compound  symmetry  case  theory  result
Cd2ZnSe3  Cc  -  HSE06  formation energy -0.8 eV atom⁻¹
HfZr2S6  P-31m  V_S^{0} center  r²SCAN+rVV10  change in net spin moment caused by a single vacancy 0.00 μB